{"compound": "InMnCuSe₃", "space_group": "Cm", "system": "T = 300 K", "method": "r2SCAN+rVV10", "cubic-to-harmonic force ratio in percent at classical thermal displacements": 23, "percentage share of four-phonon interactions in the scattering of heat-conducting phonons": 20, "percentage contribution of tunneling to thermal conductivity": 2}
{"compound": "Cu2ZnO4", "space_group": "I41/a", "system": "at 600 K", "method": "r²SCAN", "cubic-to-harmonic force ratio in percent at classical thermal displacements": 23, "percentage share of four-phonon interactions in the scattering of heat-conducting phonons": 12, "percentage contribution of tunneling to thermal conductivity": 13}
{"compound": "Mg₂GeO₄", "space_group": "Fd3̄m", "system": "T = 300 K", "method": "r²SCAN", "cubic-to-harmonic force ratio in percent at classical thermal displacements": 15, "percentage share of four-phonon interactions in the scattering of heat-conducting phonons": 2, "percentage contribution of tunneling to thermal conductivity": 2}
{"compound": "scheelite-type MoSrO₄", "system": "T = 300 K", "method": "r²SCAN", "cubic-to-harmonic force ratio in percent at classical thermal displacements": 14, "percentage share of four-phonon interactions in the scattering of heat-conducting phonons": 8, "percentage contribution of tunneling to thermal conductivity": 7}
{"compound": "KTe3O6F", "space_group": "R-3", "system": "at 300 K", "method": "r²SCAN", "cubic-to-harmonic force ratio in percent at classical thermal displacements": 15, "percentage share of four-phonon interactions in the scattering of heat-conducting phonons": 13, "percentage contribution of tunneling to thermal conductivity": 39}
{"compound": "GaInCu₂Te₄", "space_group": "I4̄2m", "system": "T = 600 K", "method": "r2SCAN+rVV10", "cubic-to-harmonic force ratio in percent at classical thermal displacements": 30, "percentage share of four-phonon interactions in the scattering of heat-conducting phonons": 28, "percentage contribution of tunneling to thermal conductivity": 3}
{"compound": "Mn₄Y₃CaO₁₂", "space_group": "Pm", "system": "T = 300 K", "method": "r2SCAN+U", "cubic-to-harmonic force ratio in percent at classical thermal displacements": 15, "percentage share of four-phonon interactions in the scattering of heat-conducting phonons": 4, "percentage contribution of tunneling to thermal conductivity": 16}
{"compound": "La2OSeF2", "space_group": "P63/m", "system": "at 600 K", "method": "r²SCAN", "cubic-to-harmonic force ratio in percent at classical thermal displacements": 23, "percentage share of four-phonon interactions in the scattering of heat-conducting phonons": 9, "percentage contribution of tunneling to thermal conductivity": 27}
{"compound": "Nb₂MnMg₂O₈", "space_group": "C2/c", "system": "T = 600 K", "method": "r2SCAN+U", "cubic-to-harmonic force ratio in percent at classical thermal displacements": 21, "percentage share of four-phonon interactions in the scattering of heat-conducting phonons": 12, "percentage contribution of tunneling to thermal conductivity": 32}
{"compound": "Cu2MgSiTeSe3", "space_group": "Cm", "system": "at 600 K", "method": "r²SCAN", "cubic-to-harmonic force ratio in percent at classical thermal displacements": 30, "percentage share of four-phonon interactions in the scattering of heat-conducting phonons": 25, "percentage contribution of tunneling to thermal conductivity": 8}
{"compound": "ScSeS", "space_group": "C2/m", "system": "at 600 K", "method": "r²SCAN", "cubic-to-harmonic force ratio in percent at classical thermal displacements": 27, "percentage share of four-phonon interactions in the scattering of heat-conducting phonons": 17, "percentage contribution of tunneling to thermal conductivity": 6}
{"compound": "Ba₄As₂S", "space_group": "I4̄2d", "system": "T = 300 K", "method": "r2SCAN+rVV10", "cubic-to-harmonic force ratio in percent at classical thermal displacements": 19, "percentage share of four-phonon interactions in the scattering of heat-conducting phonons": 10, "percentage contribution of tunneling to thermal conductivity": 18}
{"compound": "alpha-GaLiO₂", "system": "T = 300 K", "method": "r²SCAN", "cubic-to-harmonic force ratio in percent at classical thermal displacements": 16, "percentage share of four-phonon interactions in the scattering of heat-conducting phonons": 10, "percentage contribution of tunneling to thermal conductivity": 4}
{"compound": "PtFeZr₂Sb₂", "space_group": "I4̄2d", "system": "T = 300 K", "method": "r²SCAN", "cubic-to-harmonic force ratio in percent at classical thermal displacements": 12, "percentage share of four-phonon interactions in the scattering of heat-conducting phonons": 3, "percentage contribution of tunneling to thermal conductivity": 2}
{"compound": "ZnCu₂O₃", "space_group": "Pmmn", "system": "T = 300 K", "method": "r²SCAN", "cubic-to-harmonic force ratio in percent at classical thermal displacements": 21, "percentage share of four-phonon interactions in the scattering of heat-conducting phonons": 18, "percentage contribution of tunneling to thermal conductivity": 3}
{"compound": "BaGeTeO6", "space_group": "P-6c2", "system": "at 300 K", "method": "r²SCAN", "cubic-to-harmonic force ratio in percent at classical thermal displacements": 12, "percentage share of four-phonon interactions in the scattering of heat-conducting phonons": 4, "percentage contribution of tunneling to thermal conductivity": 3}
{"compound": "WO₃", "space_group": "P2₁2₁2₁", "system": "T = 300 K", "method": "r²SCAN", "cubic-to-harmonic force ratio in percent at classical thermal displacements": 13, "percentage share of four-phonon interactions in the scattering of heat-conducting phonons": 6, "percentage contribution of tunneling to thermal conductivity": 6}
{"compound": "pseudowollastonite-type BaGeO₃", "space_group": "C2/c", "system": "T = 600 K", "method": "r²SCAN", "cubic-to-harmonic force ratio in percent at classical thermal displacements": 24, "percentage share of four-phonon interactions in the scattering of heat-conducting phonons": 12, "percentage contribution of tunneling to thermal conductivity": 26}
{"compound": "MoTbB₄", "space_group": "Pbam", "system": "T = 300 K", "method": "r²SCAN", "cubic-to-harmonic force ratio in percent at classical thermal displacements": 12, "percentage share of four-phonon interactions in the scattering of heat-conducting phonons": 2, "percentage contribution of tunneling to thermal conductivity": 1}
{"compound": "HoCsS₂", "space_group": "R3̄m", "system": "T = 300 K", "method": "r2SCAN+rVV10", "cubic-to-harmonic force ratio in percent at classical thermal displacements": 20, "percentage share of four-phonon interactions in the scattering of heat-conducting phonons": 14, "percentage contribution of tunneling to thermal conductivity": 1}
{"compound": "HgCu₂SiS₄", "space_group": "I4̄2m", "system": "T = 300 K", "method": "r²SCAN", "cubic-to-harmonic force ratio in percent at classical thermal displacements": 21, "percentage share of four-phonon interactions in the scattering of heat-conducting phonons": 35, "percentage contribution of tunneling to thermal conductivity": 10}
{"compound": "ScAgSe₂", "space_group": "P2₁2₁2₁", "system": "T = 300 K", "method": "r²SCAN", "cubic-to-harmonic force ratio in percent at classical thermal displacements": 23, "percentage share of four-phonon interactions in the scattering of heat-conducting phonons": 15, "percentage contribution of tunneling to thermal conductivity": 41}
{"compound": "BiGd₃O₇", "space_group": "P1̄", "system": "T = 300 K", "method": "r²SCAN", "cubic-to-harmonic force ratio in percent at classical thermal displacements": 15, "percentage share of four-phonon interactions in the scattering of heat-conducting phonons": 10, "percentage contribution of tunneling to thermal conductivity": 15}
{"compound": "La₄SiO₈", "space_group": "Pnma", "system": "T = 600 K", "method": "r²SCAN", "cubic-to-harmonic force ratio in percent at classical thermal displacements": 21, "percentage share of four-phonon interactions in the scattering of heat-conducting phonons": 13, "percentage contribution of tunneling to thermal conductivity": 42}